Computed values

We ran r2SCAN meta-GGA on Y4TeSeS2 [P2/m] and found that its resistivity times mean free path along worst axis is 86.8 ×10⁻¹⁶ Ω m².
We ran r2SCAN meta-GGA on Cu2Gd2Tl [Cmmm, #65] and found that its colour CIELAB (L*) is 76, its colour CIELAB (a*) is -1, its colour CIELAB (b*) is 3 and its colour CIELAB (C*) is 4.
We ran r2SCAN+rVV10 on Ba2Sn3Sb6 [Pnma] and found that its mean Bader basin volume (Ba) is 29.0 Å³, its mean Bader basin volume (Sn) is 30.1 Å³ and its mean Bader basin volume (Sb) is 37.0 Å³.
We ran r2SCAN+rVV10 on Sb2Sc3Te [P6_3/mmc, #194] and found that its absorption of a small sphere in water (400 to 700 nm) is 12 μm²/μm³ and its absorption of a small sphere in water (700 to 1350 nm) is 8.0 μm²/μm³.
When C10Cs [Im-3, #204] is calculated with HSE06 hybrid DFT, the calculated least direct gap is 0.89 eV and the calculated band gap with spin-orbit coupling is 0.88 eV.
We ran r2SCAN meta-GGA on schreibersite (Fe2NiP) and found that its resistivity times mean free path along worst axis is 31.0 ×10⁻¹⁶ Ω m² and its spin polarisation of current is 63 %.
When NpO6TlW [Cm, #8] is calculated with r2SCAN+U, the field gradient Vzz (W) is -28.0 ×10²¹ V/m² and the field gradient's asymmetry (W) is 0.35.
When Ba2O9Rb14 [P-3, #147] is calculated with r2SCAN+rVV10, the field gradient Vzz (Ba) is -2.12 ×10²¹ V/m², the field gradient's asymmetry (Ba) is 0.00, the quadrupole coupling size (Ba) is 12.1 MHz and the highest NQR line (Ba) is 6.06 MHz.
When Ca2MgPd4As3 [P-4m2] is calculated with r2SCAN meta-GGA, the interband ε2 (0.5 eV) is 61, the interband ε2 (0.75 eV) is 50, the interband ε2 (1 eV) is 21, the interband ε2 (1.25 eV) is 16, the interband ε2 (1.5 eV) is 15 and the interband ε2 (2 eV) is 8.4.
We ran r2SCAN meta-GGA on Ga2Mg4Zn [R-3m, #166] and found that its absorption of a small sphere in water (400 to 700 nm) is 8.1 μm²/μm³ and its absorption of a small sphere in water (700 to 1350 nm) is 3.9 μm²/μm³.
When AgBa8Ga2 [C2/m, #12] is calculated with r2SCAN meta-GGA, the Curie Weiss temperature is -2.4 K.
When MnS6Sc3 [R3, #146] is calculated with r2SCAN meta-GGA, the mean Bader charge (Mn) is 1.37 e, the mean Bader charge (Sc) is 1.88 e and the mean Bader charge (S) is -1.17 e.
We ran r2SCAN+rVV10 on C10H28Cl4P4Si [P-1, #2] and found that its elastic constant (C44) is 3.9 GPa, its elastic constant (C55) is 9.6 GPa, its elastic constant (C66) is 6.5 GPa, its elastic constant (C14) is -1.3 GPa, its elastic constant (C15) is -0.8 GPa and its elastic constant (C16) is 1.2 GPa.
We ran r2SCAN+rVV10 on TlCaScCl6 [P-31c] and found that its electron density of states mass is 5.6 m_e, its effective density of conduction states at 300 K is 3.3e+20 per cm³, its distance to the next conduction band is 0.00 eV, its hole mass is 0.87 m_e, its hole density of states mass is 0.84 m_e and its effective density of valence states at 300 K is 1.9e+19 per cm³.
We ran r2SCAN meta-GGA on MnMo4Si3 [I4/mcm, #140] and found that its elastic constant (C11) is 419 GPa, its elastic constant (C12) is 164 GPa, its elastic constant (C13) is 127 GPa, its elastic constant (C33) is 397 GPa, its elastic constant (C44) is 112 GPa and its elastic constant (C66) is 139 GPa.
When SSeTe2Y4 [P2/m, #10] is calculated with r2SCAN+rVV10, the permittivity at 633 nm (ε1) is -2.2 and the permittivity at 633 nm (ε2) is 11.